DFT results

[HSE06] MgZnGa6 in P4/mmm, Si substituting for Ga (next to 8 Ga, 2 Mg and 2 Zn), 1 in 24: density of states N(E) averaged over approximately EF ± 0.4 eV = 0.326 states/eV per atom
[HSE06] Ca₂NPdRh in P4/mmm, V_Pd[0], 40-site supercell (remark: doubtful: the average over energy may be far from the value at the Fermi level itself, and can even change the other way): density of states N(E) averaged over approximately EF ± 0.4 eV = 0.332 states/eV per atom
[BEEF-vdW] NbSi4C5 in R3m: density of states N(E) averaged over approximately EF ± 0.4 eV = 0.232 states/eV per atom
[HSE06] CN₃Nb₂Ta₂ in Cm: density of states N(E) averaged over approximately EF ± 0.4 eV = 0.244 states/eV per atom
[HISS] HfSi₂Ta₂W in Fmm2, Hf_W[0], 36-site supercell: density of states N(E) averaged over approximately EF ± 0.4 eV = 0.408 states/eV per atom
[r²SCAN] L12 Ni3Ge in Pm-3m, Nb substituting for Ge, 1 in 8: density of states N(E) averaged over approximately EF ± 0.4 eV = 0.592 states/eV per atom
[HSE06] AgAlAu₁₄ in P4/mmm, Al_Au[0] (site 3 of 5), 32-site supercell: density of states N(E) averaged over approximately EF ± 0.4 eV = 0.241 states/eV per atom
[BEEF-vdW] As₄In₅N in Imm2, Hg_In (next to 2 N), 1 in every 15 substituted: density of states N(E) averaged over approximately EF ± 0.4 eV = 0.273 states/eV per atom
[vdW-DF] BaGa₉Ir₂ in P6/mmm, Pt_Ir, 1 in every 4 substituted: density of states N(E) averaged over approximately EF ± 0.4 eV = 0.228 states/eV per atom
[PBEsol] Heusler Co2MnGa in Fm-3m: density of states N(E) averaged over approximately EF ± 0.4 eV = 0.713 states/eV per atom, spin polarization around the Fermi energy = 58.40 %, maximum local spin moment = 2.575 μB; vs experiment: ordered moment = 3 μB (L21, for Mn)
[HISS] C₈Hf₅Ti₃ in P1, V_C[0] (site 7 of 8), 48-site supercell: density of states N(E) averaged over approximately EF ± 0.4 eV = 0.110 states/eV per atom
[r2SCAN+SOC] LaRuPd2Al4 in R-3m: density of states N(E) averaged over approximately EF ± 0.4 eV = 0.390 states/eV per atom
[LDA] MoWPt4 in Pmmn: density of states N(E) averaged over approximately EF ± 0.4 eV = 0.562 states/eV per atom
[LDA] CaFeMnSi₂ in I4̄m2: density of states N(E) averaged over approximately EF ± 0.4 eV = 0.625 states/eV per atom, spin polarization around the Fermi energy = -27.98 %, maximum local spin moment = 2.433 μB
[optB88-vdW] SiTaV in P6̄2m, neutral antisite vanadium on the tantalum sublattice, 27-site supercell: density of states N(E) averaged over approximately EF ± 0.4 eV = 0.863 states/eV per atom, spin polarization around the Fermi energy = -9.74 %, M_tot per cell = 7.025 μB, maximum local spin moment = 0.732 μB
[PBEsol] Ga₃SnV₁₂ in Pmmm: density of states N(E) averaged over approximately EF ± 0.4 eV = 1.346 states/eV per atom